Simulation summary

Task: estimate the DFT-HSE06 result for Sb_P in tetragonal cadmium silicon phosphide (CdSiP2) in No. 122 (1/16 substitution).
Answer: cell parameter a 5.738 Å, lattice constant c 10.56 Å, mean distance between the dopant and its 4 nearest neighbours 2.619 Å and relative change in volume per atom 2.246 %

Task: estimate the DFT-PBEsol result for Y substituting for Sc (site 3 of 3) in Sc3InN4 in Cmmm (1 in 12).
Answer: substitution energy E_sub 0.7 eV

Task: estimate the DFT-r2SCAN result for Al_Sn in orthorhombic SnAg2SiTe4 in No. 42 (1/4 substitution).
Answer: substitution energy E_sub 0.1 eV

Q: What does DFT-r2SCAN give for tetragonal Zn4Cu3Ru in No. 123?
A: The cell parameter a is 3.936 Å and the lattice constant c is 6.554 Å.

Task: estimate the DFT-r2SCAN result for RuPd2Ni3GeSi2 in Amm2.
Answer: mean interatomic distance between ruthenium and its 11 nearest neighbouring atoms 2.677 Å

Q: What does DFT (LDA) give for the (101) surface of MoRh3Zn2 in P4/mmm (8.2 Å film) (remark: doubtful: it includes the strain energy of another functional's geometry)?
A: The surface energy is 2.6 J/m2.

Task: estimate the LDA+U result for a (100)-oriented surface of tetragonal V2BiYO8 in No. 119 (3.6 Å slab) (remark: doubtful: it includes the strain energy of another functional's geometry).
Answer: surface energy 0.7 J/m2

Q: What does DFT-r2SCAN give for a (110)-oriented surface of cubic lutetium polonide (LuPo) in No. 225 (10.9 Å slab)?
A: The nearest-neighbor distance averaged over all atoms is 3.052 Å, the slab thickness between the outermost nuclei is 9.254 Å and the shortest interatomic contact is 2.990 Å.

Task: estimate the r2SCAN+rVV10 result for orthorhombic FeLiCsS2 in No. 67.
Answer: net spin magnetization integrated over the cell 24 Bohr magnetons and max. atomic spin moment m_s 3.399 Bohr magnetons

Task: estimate the SevenNet-l3i5 (machine-learned potential) result for Ca2Rh2Fe2AsP3 in C2.
Answer: transverse elastic wave velocity in the polycrystal 2.931 km/s and Debye temperature from elastic constants 391.5 K

Task: estimate the HSE12s result for a (10-10)-oriented surface of trigonal La2Sr in No. 164 (16.4 Å slab).
Answer: theoretical band gap 0.0 eV

Q: What does HSEsol give for a (10-11)-oriented surface of rhombohedral Zn4AgAu2 in No. 166 (11.1 Å slab)?
A: The electronic density of states near the Fermi level (within about 0.2 eV) is 0.253 states/eV per atom.

Q: What does DFT-PBEsol give for the (11-20) surface of BaCaNi4Ge2 in P-6m2 (10.2 Å film)?
A: The surface energy is 1.2 J/m2.

Task: estimate the HISS result for a (001)-oriented surface of triclinic Co2CuAs2O8 in No. 2 (6.2 Å slab).
Answer: ionization potential (IP) 9.1 eV

Q: What does DFT-r2SCAN give for Cd_Nb in A15 Nb3Si in No. 223 (1/24 substitution)?
A: The substitution energy E_sub is 1.1 eV.

Q: What does DFT-PBEsol give for a (110)-oriented surface of tetragonal SnCu2LaSb in No. 129 (6.6 Å slab) (remark: doubtful: the cells may differ in a second way, such as a distortion that only some of them made, so their differences needn't come from the stated change)?
A: The surface energy is 1.0 J/m2.